Simulation summary

| compound | space group | system | functional | remark | result |
|---|---|---|---|---|---|
| amorphous SiO2 with 4.1 OH/nm² | - | tetraisopropoxohafnium adsorbed on a full inhibitor layer of (dimethylamino)trimethylsilane (bound by SiMe3(NMe2) + H* → SiC3H9* + C2H7N; 2.8 per nm²), less one molecule per cell,, surface cell area 1.45 nm², p = 10 Pa | transition-state theory on ωB97M-V//r2SCAN+rVV10 | not checked against measurements; crowded by its periodic images; one patch of a glass that a learned potential made; the slab has a lower form; with estimated vibrations | log10 of the equilibrium fractional coverage by the intact molecule, ignoring reactions (250 °C) -7.1 |
| gaseous PdOCl⁺ | - | cation of: chlorooxopalladium | ωB97M-V//ωB97X-D3(BJ) | spin-contaminated | ground-state spin multiplicity 3 |
| gaseous CF3CF=CHF | - | name: (Z)-1,2,3,3,3-pentafluoropropene | ωB97M-V//ωB97X-D3(BJ) | - | vertical ionization energy 10.95 eV; adiabatic ionization energy 10.42 eV |
| an isolated pair of neutral F and Ta atoms | - | lowest electronic state found, relative to the separate atoms | scalar-relativistic LDA | not checked against measurements; lacks spin-orbit coupling, which matters here | interaction energy (1.4 Å apart) -1.933 eV; interaction energy (1.5 Å apart) -5.101 eV |
| chd adsorbed on Al-terminated γ-TiAl(110) | - | chd: 1,3-cyclohexadiene | r2SCAN+rVV10//rev-vdW-DF2 | the same calculation in rev-vdW-DF2 missed its lab check; the slab's lower magnetic state isn't used | adsorption energy (negative if bound) -0.67 eV; formation energy (against CH4(g) and H2(g)) 6.73 eV |
| titanium(III) nitride | Fm-3m, cubic | freestanding 0.64 nm (100) film, slab of 3 atomic layers, ordered O adlayer (5.6 atoms/nm²) on the top surface, 300 K, transport along [001] | RPBE on rescaled r2SCAN geometries | not checked against measurements; partly reconstructed from the ideal cut | ballistic conductance per width (Fermi level shifted by -0.2 eV) 5.21 G₀/nm; ballistic conductance per width (Fermi level shifted by -0.1 eV) 5.69 G₀/nm; ballistic conductance per width (Fermi level shifted by +0.1 eV) 5.84 G₀/nm; ballistic conductance per width (Fermi level shifted by +0.2 eV) 6.16 G₀/nm |
| amorphous mixed oxide of indium, gallium and zinc in the atomic proportions 2:1:1 | - | In atom (with a share of the trapped electrons; neighbours O at 2.14, 2.16, 2.28 and 2.60 Å; nearest metal In at 2.84 Å; 4.36 Å from the defect) at interstitial H (charge -1; as a hydroxyl; nearest metals Ga at 2.4 Å, In at 2.5 Å, In at 2.6 Å, Zn at 2.7 Å and In at 3.0 Å) | DFT-r2SCAN | not checked against measurements; a learned potential made the glass; it may ionize in a larger cell; metals trap two of the electrons, and in HSE06 such forms are almost never as stable as charge +1; without the cell's charged background, about 0.2 eV higher per unit of positive charge; with the core hole its sign may differ | initial-state In 1s binding-energy shift (relative to its element's mean in the defect-free film) 0.51 eV; initial-state In 1s binding-energy shift (relative to the same atom without the defect) 0.24 eV |
| lone Cr atom on free-standing graphene with a single C vacancy, strained by +4% biaxially | - | - | HSE06+rVV10 on r2SCAN+rVV10 geometries | not checked against measurements; leaving the opening costs more | barrier to pass through the sheet from where it lands 1.68 eV |
| gas-phase dissociation In(OiPr)⁺ → In⁺ + OiPr | - | - | ωB97M-V//ωB97X-D3(BJ) | not checked against measurements | dissociation energy at 0 K 1.02 eV |
| amorphous mixed oxide of indium, gallium and zinc in the atomic proportions 1:2:1 | - | O atom (neighbours Ga at 1.86 Å (which has 5 O), Zn at 1.96 Å (4 O), In at 2.29 Å (5 O); H at 2.18 Å; 2.18 Å from the defect) at interstitial H (charge 0; as H on metal; nearest metals Zn at 1.9 Å, Ga at 2.7 Å, Ga at 3.0 Å, Ga at 3.2 Å and Zn at 3.4 Å) | HSE06 on r2SCAN geometries | a learned potential made the glass; the structure isn't a minimum in HSE06; this form is never the stable one in HSE06 | net s spin on the atom (in its PAW sphere) 0.008 electrons; net p spin on the atom (in its PAW sphere) 0.130 electrons |
| amorphous InGaZnO4 | - | Zn atom (neighbours O at 1.91, 2.06, 2.06 and 2.22 Å; H at 1.61 Å; nearest metal In at 2.94 Å; 1.61 Å from the defect) at interstitial H (charge 0; as H on metal; nearest metals Zn at 1.6 Å, In at 2.0 Å, Zn at 2.5 Å, Zn at 2.7 Å and Ga at 3.0 Å) | DFT-r2SCAN | a learned potential made the glass; the structure isn't a minimum in HSE06; the isotropic part lacks core polarization; this form is never the stable one in HSE06 | isotropic ⁶⁷Zn hyperfine coupling -2.5 MHz; principal ⁶⁷Zn hyperfine value (smallest in size) -7.7 MHz; principal ⁶⁷Zn hyperfine value (middle in size) -17.7 MHz; principal ⁶⁷Zn hyperfine value (largest in size) 17.8 MHz |
| a shorted capacitor of polar (Pca21) Hf0.5Zr0.5O2 (001) between Pt(110) electrodes | - | 8 cation planes thick, ordered alloy, fcc Pt strained to fit the film, abrupt single-domain model, polarization counted from cubic fluorite, planes counted from the interface that the polarization points away from | r2SCAN+rVV10 | not checked against measurements; the electrode is strained by up to 5.7%; an electrode reconstructed | mean cation Bader charge in cation plane 7 2.67 e; mean cation Bader charge in cation plane 8 2.51 e |
| gas-phase dissociation AlMe2(vinyl) → AlMe2 + C2H3 | - | - | r2SCAN-D4//ωB97X-D3(BJ) | not checked against measurements | bond dissociation energy at 0 K 3.62 eV |
| gas-phase dissociative electron attachment e⁻ + TiCl(OMe) → Ti(OMe) + Cl⁻ | - | - | ωB97M-V//ωB97X-D3(BJ) | not checked against measurements; a ground state's spin is unsure | thermochemical threshold energy at 0 K 1.69 eV |
| Rh(CH2CHCHCH2)* → Rh* + CH2CHCHCH2* on the Rh(111) surface | - | - | rev-vdW-DF2 | the saddle has no imaginary mode on a rigid slab | Rh-C distance in the transition state (breaking bond) 2.43 Å; net Bader charge on the adsorbate in the transition state -0.17 e; zero-point correction to the forward barrier -0.06 eV |
| amorphous mixed oxide of indium, gallium and zinc in the atomic proportions 5:1:3 | - | O atom (bonded to 4 In; 3.86 Å from the defect) at an O vacancy (charge +2; the missing O was bonded to 3 In and 1 Ga; nearest metals In at 2.3 Å, In at 2.3 Å, Ga at 2.5 Å, In at 2.6 Å and In at 3.4 Å) | LAK on r2SCAN geometries | such values missed their lab check; a learned potential made the glass | quadrupole coupling C_Q of ¹⁷O 2.69 MHz |
| acac loss from adsorbed SiI3OC(CH3)(CHC(CH3)(O)), giving acac* + SiI3*, on Co/Si-terminated CoSi(100) | - | acac: acetylacetonate | harmonic transition-state theory on r2SCAN+rVV10//rev-vdW-DF2 | the same calculation in rev-vdW-DF2 missed its lab check on barriers; only an estimate, as no saddle converged; the slab's lower magnetic state isn't used; further bonds break past the saddle | log10 of the backward rate constant in s⁻¹ (300 °C, per site at unit coverages) -4.2; log10 of the reaction probability per collision from the gas (300 °C) 0.0 |
| freestanding (111)-oriented Hf0.5Zr0.5O2 thin film 6 cation layers thick, cut from the ferroelectric orthorhombic Pca2_1 phase | - | P_s along c, interleaved Hf and Zr atomic layers, nothing adsorbed | r2SCAN+rVV10 | not checked against measurements; includes the effect of the field from its faces' net charge | excess stress per face along the cell's 7.14 Å edge (positive if tensile) 2.62 N/m; excess stress per face perpendicular to the cell's 7.14 Å edge (positive if tensile) 2.71 N/m; magnitude of the shear excess stress per face along the cell's 7.14 Å edge 0.33 N/m |
| the gas-phase reaction SbEt → Sb + Et | - | - | r2SCAN-D4//PBE0-D3(BJ) | - | bond dissociation enthalpy at 298 K 178.1 kJ/mol |
| LaIr2B2C | I4/mmm | r2SCAN structure | PBEsol + Boltzmann transport with a constant mean free path | the same calculation in r2SCAN missed its lab check | ordinary weak-field Hall coefficient at 295 K (negative if electron-like) (field along a) 3.78 ×10⁻¹⁰ m³/C; ordinary weak-field Hall coefficient at 295 K (negative if electron-like) (field along c) 1.98 ×10⁻¹⁰ m³/C; ordinary weak-field Hall coefficient at 295 K (negative if electron-like) (averaged over directions) 3.18 ×10⁻¹⁰ m³/C |
| surface step Mo(CH2CHCH2)* + H* → Mo* + CH3CHCH2* on a Mo(110) surface | - | - | r2SCAN+rVV10//rev-vdW-DF2 | this method puts whole depositions too far uphill | reaction energy (each species adsorbed separately) 0.64 eV |
| *CHNH2 → *CHNH + *H over Ni(111) | - | - | rev-vdW-DF2 | this method missed its lab check | activation barrier from the adsorbed reactant 0.90 eV |
| SiO2 on Si0.75Ge0.25(001) pseudomorphic to Si | - | Si dangling bond (backed by two Si and one Ge, a model of the Pb1 centre) near the interface, 1.0 Å into the Si0.75Ge0.25 from interface 1, total charge 0, reaction: Si• + HCl → Si-Cl + H | RPBE + transition-state theory with a kT/h prefactor | one path at one site in one model; a route with other bond changes is lower; not checked against measurements | log10 of the zero-point-corrected forward rate per second (at 125 °C) -7.1; log10 of the zero-point-corrected forward rate per second (at 400 °C) 1.3; log10 of the zero-point-corrected reverse rate per second (at 125 °C) 9.1; log10 of the zero-point-corrected reverse rate per second (at 400 °C) 10.9 |
| reaction Ru(MeCp)2* → Ru(cyclo[C(CH2)CHCHCHCH])(MeCp)* + H* on Ru(0001) | - | - | RPBE//rev-vdW-DF2 | - | energy of the transition state relative to the gas-phase reactant 1.19 eV |